Simulation summary

Within r²SCAN, CrRu3 [Imm2] is found to have a N(E) within ~0.4 eV of E<sub>F</sub> of 0.941 states/eV per atom. Within r²SCAN+rVV10, a neutral missing platinum atom (site 3 of 4) in Pt<sub>4</sub>SSe<sub>4</sub>Te<sub>3</sub> [No. 6] (24-atom cell) is found to have a N(E) within ~0.4 eV of E<sub>F</sub> of 0.306 states/eV per atom. LaZn<sub>2</sub>In [No. 51] was studied in HSE, where its N(E) within ~0.4 eV of E<sub>F</sub> equals 0.348 states/eV per atom. Within r²SCAN+SOC, MgCd<sub>2</sub>Sn<sub>2</sub>Se<sub>5</sub> [No. 8] is found to have a N(E) within ~0.4 eV of E<sub>F</sub> of 0.047 states/eV per atom. Ti<sub>2</sub>CSi MAX phase was studied in SCAN, where its N(E) within ~0.4 eV of E<sub>F</sub> equals 0.374 states/eV per atom. A neutral Ni vacancy in Co3NiP4 [Pm] (32-atom cell) was studied in HISS, where its N(E) within ~0.4 eV of E<sub>F</sub> equals 0.285 states/eV per atom. A neutral interstitial helium atom in PtAl<sub>8</sub> [No. 139] (27-atom cell) was studied in r²SCAN+SOC, where its N(E) within ~0.4 eV of E<sub>F</sub> equals 0.332 states/eV per atom. Pb substituting for Ge in Cu2GeTe3 [Cm] (1 in 5) was studied in optPBE-vdW, where its N(E) within ~0.4 eV of E<sub>F</sub> equals 0.292 states/eV per atom.